We ran HSE06 on Nb2Se3 (P21/m, No. 11) (+3.6% biaxial strain in the (100) plane) and found that its electronic DOS in a window of about ±0.2 eV centered on the Fermi energy is 0.389 states/eV per atom, its E(ε) − E(0) is 26.02 meV/atom and its average of the two in-plane principal stresses (tension taken as positive) is 4.938 GPa.

When TaSnS2Se2 (P-3m1) is calculated with vdW-DF, the electronic DOS in a window of about ±0.2 eV centered on the Fermi energy is 0.399 states/eV per atom.

We ran HSE06 on Hf2CBi (P63/mmc, No. 194) and found that its electronic DOS in a window of about ±0.2 eV centered on the Fermi energy is 0.373 states/eV per atom.

We ran HSE06 on Co4PtPd2Ni3 (P4mm, No. 99) (at 5 GPa) (remark: doubtful: the run may have ended in a false, metastable or unconverged electronic or spin state) and found that its electronic DOS in a window of about ±0.2 eV centered on the Fermi energy is 0.475 states/eV per atom, its spin polarization near E_F is -52.66 % and its max. atomic spin moment m_s is 2.219 μ_B.

When BaPdS2O (Cmcm, No. 63) is calculated with PBEsol, the electronic DOS in a window of about ±0.2 eV centered on the Fermi energy is 0.489 states/eV per atom.

We ran vdW-DF2 on CoRuP2 (P21/m) (+1% uniaxial strain along [010], other dimensions held) and found that its electronic DOS in a window of about ±0.2 eV centered on the Fermi energy is 0.332 states/eV per atom.

When Fe2PtNiN (P4/mmm, No. 123) (at 10 GPa) is calculated with HSE06, the electronic DOS in a window of about ±0.2 eV centered on the Fermi energy is 0.263 states/eV per atom, the spin polarization near E_F is -51.16 % and the max. atomic spin moment m_s is 3.083 μ_B.

When Mg2Hg2S3Te (Pmmm, No. 47) is calculated with rev-vdW-DF2, the electronic DOS in a window of about ±0.2 eV centered on the Fermi energy is 0.203 states/eV per atom.

We ran MS1 on MoP (P-6m2) (-1% biaxial strain in the (11-20) plane) and found that its electronic DOS in a window of about ±0.2 eV centered on the Fermi energy is 0.373 states/eV per atom, its mean carrier speed at the Fermi energy is 6.405 10⁵ m/s, its E(ε) − E(0) is 4.378 meV/atom and its average of the two in-plane principal stresses (tension taken as positive) is -4.891 GPa.

We ran N12 on CdSc2Zr (P4/mmm) (+1.5% biaxial strain in the (001) plane) and found that its electronic DOS in a window of about ±0.2 eV centered on the Fermi energy is 1.085 states/eV per atom, its mean carrier speed at the Fermi energy is 2.172 10⁵ m/s and its average of the two in-plane principal stresses (tension taken as positive) is 1.082 GPa.

When AuNiS2 (P2/c) is calculated with PBEsol, the electronic DOS in a window of about ±0.2 eV centered on the Fermi energy is 0.542 states/eV per atom and the total energy with respect to the C2/c structure is 13.73 meV/atom.

When Ta3W3Mo2 (Immm, No. 71) (+1.2% uniaxial strain along [001]) is calculated with HISS, the electronic DOS in a window of about ±0.2 eV centered on the Fermi energy is 0.459 states/eV per atom, the E(ε) − E(0) is 2.264 meV/atom and the uniaxial stress (tension positive) is 3.521 GPa.

We ran TASK on PdSn3 (Pmmn, No. 59) (+1% biaxial strain in the (001) plane) (remark: doubtful: the k-mesh, or the interpolation on it, may be too coarse) and found that its electronic DOS in a window of about ±0.2 eV centered on the Fermi energy is 0.406 states/eV per atom.

We ran r2SCAN on In3Al2P5 (C2/m) (-1.2% biaxial strain in the (001) plane) and found that its electronic DOS in a window of about ±0.2 eV centered on the Fermi energy is 0.379 states/eV per atom, its E(ε) − E(0) is 3.146 meV/atom and its average of the two in-plane principal stresses (tension taken as positive) is -2.215 GPa.

We ran optB88-vdW on Ni2SiGe (Fm-3m) (at 12 GPa) and found that its electronic DOS in a window of about ±0.2 eV centered on the Fermi energy is 0.387 states/eV per atom and its mean carrier speed at the Fermi energy is 6.551 10⁵ m/s.

We ran LAK on hexagonal close-packed aluminium (+5.4% shear strain between [0001] and [11-20]) and found that its electronic DOS in a window of about ±0.2 eV centered on the Fermi energy is 0.379 states/eV per atom and its mean carrier speed at the Fermi energy is 14.93 10⁵ m/s.

We ran HSE06 on Ru3Ni (Cmmm, No. 65) (on the lattice of Fe3Ni) and found that its electronic DOS in a window of about ±0.2 eV centered on the Fermi energy is 0.927 states/eV per atom and its mean carrier speed at the Fermi energy is 4.313 10⁵ m/s.

We ran r2SCAN on AlAuB4 (P6/mmm, No. 191) (at 12 GPa) and found that its electronic DOS in a window of about ±0.2 eV centered on the Fermi energy is 0.121 states/eV per atom.

When hexagonal Sb2Te (P-3m1, No. 164) (-1.5% uniaxial strain along [11-20]) is calculated with r2SCAN, the electronic DOS in a window of about ±0.2 eV centered on the Fermi energy is 0.074 states/eV per atom.

When CuAuSn (I4/mmm, No. 139) is calculated with MS1, the electronic DOS in a window of about ±0.2 eV centered on the Fermi energy is 0.287 states/eV per atom.

When FeCo3Ag (Cmcm, No. 63) (on the lattice of FePd3Ag) is calculated with HISS, the electronic DOS in a window of about ±0.2 eV centered on the Fermi energy is 0.258 states/eV per atom, the spin polarization near E_F is -20.99 % and the max. atomic spin moment m_s is 3.472 μ_B.

We ran PBEsol+SOC on Mn2FeGe (P4/mmm) and found that its electronic DOS in a window of about ±0.2 eV centered on the Fermi energy is 0.646 states/eV per atom, its max. atomic spin moment m_s is 2.014 μ_B and its magnitude of the largest atomic orbital magnetic moment is 0.049 μ_B.

When CrRh3 (Pm-3m) (-2% biaxial strain in the (001) plane) is calculated with r2SCAN, the electronic DOS in a window of about ±0.2 eV centered on the Fermi energy is 0.985 states/eV per atom, the mean carrier speed at the Fermi energy is 5.084 10⁵ m/s, the spin polarization near E_F is 22.51 % and the max. atomic spin moment m_s is 2.606 μ_B.

We ran PBEsol on Sc2Au2Cd3 (R-3m, No. 166) (-3.6% biaxial strain in the (0001) plane, other dimensions held) and found that its electronic DOS in a window of about ±0.2 eV centered on the Fermi energy is 0.387 states/eV per atom, its E(ε) − E(0) is 43.22 meV/atom and its average of the two in-plane principal stresses (tension taken as positive) is -10.33 GPa.

We ran mBEEF on Ti3S (P6322) (remark: doubtful: the average over energy may be far from the value at the Fermi level itself, and can even change the other way) and found that its electronic DOS in a window of about ±0.2 eV centered on the Fermi energy is 0.681 states/eV per atom.

When NbVRu4Zn2 (P4/mmm, No. 123) is calculated with PBEsol, the electronic DOS in a window of about ±0.2 eV centered on the Fermi energy is 0.635 states/eV per atom.

We ran vdW-DF2 on Pb2MgZnSe4 (Pmmm) (on the lattice of Pb2CdZnSe4) and found that its electronic DOS in a window of about ±0.2 eV centered on the Fermi energy is 0.305 states/eV per atom.

When AgSnAs (C2, No. 5) is calculated with r2SCAN, the electronic DOS in a window of about ±0.2 eV centered on the Fermi energy is 0.153 states/eV per atom.

We ran M06-SX on ordered Mg1.5Hg0.5Ag (P4/mmm, No. 123) and found that its electronic DOS in a window of about ±0.2 eV centered on the Fermi energy is 0.239 states/eV per atom.

When Ba2Ga3Al4Ge (P-4m2, No. 115) (+4.5% biaxial strain in the (001) plane) is calculated with r2SCAN+SOC, the electronic DOS in a window of about ±0.2 eV centered on the Fermi energy is 0.295 states/eV per atom and the average of the two in-plane principal stresses (tension taken as positive) is 4.005 GPa.

When TaCrAl6 (P4/mmm, No. 123) is calculated with PBEsol, the electronic DOS in a window of about ±0.2 eV centered on the Fermi energy is 0.270 states/eV per atom, the spin polarization near E_F is 7.59 %, the max. atomic spin moment m_s is 1.470 μ_B, the E_MAE (easy axis > 0) is -0.006 meV/atom, the K_u is -0.064 MJ/m³ and the orbital magnetic moment of the most magnetic element is 0.004 μ_B.

We ran LDA on HfTiS2Se2 (P-3m1, No. 164) and found that its electronic DOS in a window of about ±0.2 eV centered on the Fermi energy is 0.243 states/eV per atom.